Simulation summary

According to RPBE//rev-vdW-DF2, the reaction Sc(Me-amd)Cp2* → Sc(Me-amd)(Cp)* + (Cp)* on Al/Sc-terminated Al3Sc(111) (Me-amd: N,N'-dimethylacetamidinate) (remark: no saddle, as the path falls straight to the products) has a peak energy of the proposed reaction pathway with respect to the gaseous reactant of 1.28 eV.
At the optB88-vdW//rev-vdW-DF2 level, O3* → O2* + O* on Ru(10-15) with 0.6 p-cymene molecules per nm² preadsorbed (1.69 nm² cell, cymene: p-cymene) (remark: the same calculation in rev-vdW-DF2 missed its lab check on clean surfaces' barriers; the search may have missed a lower arrangement of the layer; no saddle, as the path falls straight to the products; a reactant or product has no intact minimum) shows a peak energy of the proposed reaction pathway with respect to the gaseous reactant of -4.07 eV.
At the r2SCAN+rVV10//rev-vdW-DF2 level, the reaction AlH2(Cp)* → AlH2* + (Cp)* on Al-terminated Ni2Al3(10-11) (remark: the same calculation in rev-vdW-DF2 missed its lab check; an earlier saddle may be higher; no saddle was found on the path) shows a peak energy of the proposed reaction pathway with respect to the gaseous reactant of -2.29 eV.
At the rev-vdW-DF2 level, the dissociation of adsorbed Co(CO)4 into adsorbed Co(CO)3 and CO on the Al/Co-terminated CoAl(110) surface bearing 4.4 CH3 per nm² (lateral cell area: 0.91 nm²) (remark: this method missed its lab check on clean surfaces' barriers; the layer rearranges into a higher form than its reference, and a lower one may exist; no saddle, and the path may rise further) shows a peak energy of the proposed reaction pathway with respect to the gaseous reactant of -3.51 eV.
According to rev-vdW-DF2, surface reaction SiH3N(CH3)2* → N(CH3)2* + SiH3* over Si-terminated C54-phase TiSi2(111) pre-covered by 8.8 adsorbed CH3 per square nanometre (lateral cell area: 1.36 nm²) (remark: this method missed its lab check on clean surfaces' barriers; the barrier may be far too high, as the path may not begin at the reactant's lowest pose; the surface itself rearranges; the layer rearranges into a higher form than its reference, and a lower one may exist; may include a further rebuilding of the surface; the barrier may be far too high, as the top wasn't joined to the reactant; no saddle, as the path falls straight to the products) has a peak energy of the proposed reaction pathway with respect to the gaseous reactant of 1.79 eV.